1. Sc4RhPdGa2 (space group R-3m), W substituting for Sc (next to 4 Ga, 3 Pd and 1 Rh), 1 in 16: PET-OMAD-S (machine-learned potential) substitution energy 2.68 eV
2. (010) orthorhombic Ca3 Zn1 surface (space group Pnma), thickness t = 9.9 Å: r2SCAN+rVV10 surface energy 0.63 J/m²
3. triclinic Ag1 Al1 Cu2 Ni12 (space group P-1): PBEsol (remark: doubtful: it relaxed to a cell whose proportions differ from the given one's by over 8%) net moment 0.30 μB per atom
4. (110) L10 FeNi surface, thickness t = 8.7 Å: mBEEF (remark: doubtful: it includes the strain energy of another functional's geometry) surface energy 2.36 J/m²
5. Cu1 K1 Te1, slab cut parallel to the (11-20) plane, roughly 11 angstroms thick, using the ordered phase's crystallographic axes, outermost potassium atoms replaced by cesium: HSE06 calculated smallest direct gap 2.290 eV
6. Ca2Pd3Ag (space group R-3m), Y substituting for Ca, 12.5% Y: optPBE-vdW density of states within about 0.4 eV of the Fermi level 0.426 states/eV per atom
7. Hf2CuGa (space group Fm-3m), (110) surface, 9.2 Å film: mBEEF density of states within about 0.2 eV of the Fermi level 0.832 states/eV per atom
8. hexagonal Al1 B10 Ta4 (space group P6/mmm), Nb-on-Ta substitution (site 1 of 2), 8.33% Nb substitution: r2SCAN density of states within about 0.4 eV of the Fermi level 0.241 states/eV per atom